Computed values

With GGA-PBEsol, we obtain for InGaZnO4 (R3m) (-2.4% biaxial strain in the (0001) plane) a lowest zone-centre optic mode frequency (negative when imaginary) of 84.31 cm⁻¹. Calculations on a 2D slab of SnGeSSe (uniaxially strained by +2% along a shortest lattice vector) with PET-OMat-S (machine-learned potential) yield a strain energy of 0.987 meV atom⁻¹ and a uniaxial stress (tension positive) of 0.679 N/m. Calculations on SbP₄TaO₁₀ (No. 7) (biaxial ε∥ = -0.5%, (010) plane) with GGA-PBE yield a CBM effective mass of 2.05 m0. Calculations on Mn₃Fe₃Sn₂ (No. 187) (biaxial ε∥ = +1.5%, (0001) plane) with r²SCAN yield a net magnetization of 2.17 Bohr magnetons per atom. With PBE+U, we obtain for NaTiNi2F10 (Fdd2) a length of lattice vector a of 13.33 Å, a lattice parameter b of 15.70 Å and a c of 7.326 Å. Calculations on MoNbN₂ (No. 166) with PET-OMAD-S (machine-learned potential) (remark: doubtful: it relaxed to a cell whose proportions differ from the given one's by over 8%) yield a formation energy per atom of -0.70 eV atom⁻¹. With GGA-PBEsol, we obtain for ordered Si₀.₅Ge₀.₅ (No. 160) a lowest zone-centre optic mode frequency (negative when imaginary) of 57.05 cm⁻¹. With GGA-PBEsol, we obtain for GaAl₇As₄Sb₄ (No. 8) a mean atomic volume of 25.9 Å³ per atom.